Computed values

When CH2C_ads → CHC_ads + H_ads on silicon-terminated TiSi2(111) with the C54 structure is calculated with optB88-vdW//rev-vdW-DF2 (remark: not checked against measurements), the Δ_rE for separately adsorbed species is 0.37 eV.